Simulation summary

With G0W0 with the Bethe-Salpeter equation (from r²SCAN), we obtain for NaBaTiTaO$_6$ in R3m, rhombohedral a calculated optical gap by G0W0 and the Bethe-Salpeter equation of 3.44 eV, an energy of the lowest direct exciton by G0W0 and the Bethe-Salpeter equation of 3.44 eV and a calculated binding energy of the exciton that the optical gap counts of 0.44 eV.

Calculations on intermetallic SrCuZn$_2$ in Cmcm, orthorhombic with DFT (r2SCAN) yield a formation energy of -0.21 eV per atom.

Calculations on the molybdenum oxide MoO in P4$_2$/mmc, tetragonal with r²SCAN+U yield a calculated least direct gap of 0.67 eV and a calculated band gap with spin-orbit coupling of 0.67 eV.

With DFT (r2SCAN), we obtain for ordered NaBa$_{0.8}$Sr$_{0.2}$MgGaSe$_4$ in P1, triclinic a static dielectric constant of 11.5.

With DFT (r2SCAN), we obtain for the aluminum tungsten chloride Al$_2$WCl$_2$ in I4/mmm, tetragonal (remark: the magnetic order is undecided) a net magnetic moment of 0.00 μB per atom.

With hybrid DFT (HSE06), we obtain for the manganese platinum oxide MnPt$_3$O$_8$ in R$\bar{3}$m, rhombohedral a calculated band gap of 3.19 eV.

Calculations on Be2GeS4 in I-4 with hybrid DFT (HSE06) yield a volume of 17.4 Å³ per atom.

With r²SCAN+rVV10, we obtain for thallium mercury tin telluride (Tl2HgSnTe4) in #121 a density of 7.90 g/cm³, an energy above competing phases of -17 meV/atom and a cohesive energy of 2.66 eV/atom.

With Boltzmann equation in PET-MAD, on a structure that the potential relaxed and DFT didn't, we obtain for the lithium barium beryllium arsenide Li$_2$BaBe$_4$As$_4$ in I4/mmm, tetragonal (temperature: 300) a mean lattice thermal conductivity at 300 K by the Boltzmann equation in a learned potential of 5.10 W/(m K), a lattice thermal conductivity in its best direction at 300 K by the Boltzmann equation in a learned potential of 6.24 W/(m K), a lattice thermal conductivity in its worst direction at 300 K by the Boltzmann equation in a learned potential of 2.82 W/(m K), a ratio of the best direction's lattice thermal conductivity to the worst's at 300 K by the Boltzmann equation in a learned potential of 2.21, a mean lattice thermal conductivity with one isotope of each element at 300 K by the Boltzmann equation in a learned potential of 5.12 W/(m K) and a mean width of the phonons, as a share of their frequency, at 300 K by the Boltzmann equation in a learned potential of 2.69 %.

With DFT (r2SCAN), we obtain for Cu2CdTiS4 in Pc a calculated band gap of 1.20 eV.

Calculations on Nb$_3$C$_2$N (01$\bar{1}$1) in P$\bar{3}$m1, trigonal with DFT (r2SCAN) yield a surface energy of 1.76 J/m².

With AMSET without the carriers' screening of phonons (r²SCAN's bands fitted to HSE06's, with spin-orbit coupling), we obtain for Cu4TiSe4 in R3m (temperature: 900, bands: hse06, carriers: electrons, doping: 19) a Seebeck coefficient with 10¹⁹ electrons per cm³ at 900 K by AMSET of -293 μV/K, a peak power factor with electrons at 900 K by AMSET of 17.7 μW/(cm K²), a peak power factor with electrons at 900 K by AMSET along the best axis of 20.0 μW/(cm K²), a ratio of the best axis's peak power factor with electrons at 900 K by AMSET to the worst axis's at that doping of 1.2 and a peak figure of merit with electrons at 900 K for an assumed lattice of 0.94.